First-principles data

* Ba3 Fe2 O9 W1 (space group P-3m1, no. 164), at 600 kelvin: r2SCAN+U lattice thermal conductivity κ_L of an individual 100 nm crystallite along the a axis 2.2 W m-1 K-1, lattice thermal conductivity κ_L of an individual 100 nm crystallite along the b axis 2.2 W m-1 K-1, κ_L ∥ c (within one 100 nm grain) 2.4 W m-1 K-1